DFT results

* MnFeNi6 (P4/mmm): MACE-MPA-0 (machine-learned potential) frequency of the lowest Γ-point optical mode (negative values denote imaginary frequencies) 86.67 cm^-1
* Ta3V3In2 (I4mm): PBEsol frequency of the lowest Γ-point optical mode (negative values denote imaginary frequencies) 90.65 cm^-1
* TiTa4Cr5 (P4/mmm): PBEsol frequency of the lowest Γ-point optical mode (negative values denote imaginary frequencies) 37.73 cm^-1
* LaPbO2Br (I4mm): PBEsol frequency of the lowest Γ-point optical mode (negative values denote imaginary frequencies) 66.56 cm^-1
* HfSnSi2O8 (I-4m2): PBEsol frequency of the lowest Γ-point optical mode (negative values denote imaginary frequencies) 134.5 cm^-1, relative permittivity εr (electronic contribution, averaged over directions) 3.975, long-wavelength refractive index n∞ averaged over polarisation directions 1.994, birefringence (ne − no) 0.036
* Ru7Co (P-6m2): MACE-MPA-0 (machine-learned potential) frequency of the lowest Γ-point optical mode (negative values denote imaginary frequencies) 66.59 cm^-1
* Ag8In (I4/mmm): PET-OMAD-S (machine-learned potential) frequency of the lowest Γ-point optical mode (negative values denote imaginary frequencies) 90.87 cm^-1
* Mg3AsCl3 (Pm): PBEsol frequency of the lowest Γ-point optical mode (negative values denote imaginary frequencies) 53.16 cm^-1
* ZnHfF6 (P-31c): SevenNet-0 (machine-learned potential) frequency of the lowest Γ-point optical mode (negative values denote imaginary frequencies) 65.72 cm^-1
* BeNi2Si (P4/mmm): PBEsol frequency of the lowest Γ-point optical mode (negative values denote imaginary frequencies) 155.2 cm^-1
* CrFe2Pt (I-4m2): LDA (remark: doubtful) frequency of the lowest Γ-point optical mode (negative values denote imaginary frequencies) 128.7 cm^-1
* TiAuAg (I4mm): MACE-MPA-0 (machine-learned potential) frequency of the lowest Γ-point optical mode (negative values denote imaginary frequencies) 130.0 cm^-1
* Pb4MgSe4Te (R3m): PET-OMAD-S (machine-learned potential) frequency of the lowest Γ-point optical mode (negative values denote imaginary frequencies) 31.33 cm^-1
* Ba2Pt2Pd2As3 (I-4m2): PET-MAD-S 1.6 (machine-learned potential) frequency of the lowest Γ-point optical mode (negative values denote imaginary frequencies) 52.65 cm^-1
* PbAl2S4 (I422): PBEsol frequency of the lowest Γ-point optical mode (negative values denote imaginary frequencies) 14.90 cm^-1
* C5H6O2 (P21/c), at a pressure of 4.5 GPa: HSE06+D3(BJ) frequency of the lowest Γ-point optical mode (negative values denote imaginary frequencies) 62.50 cm^-1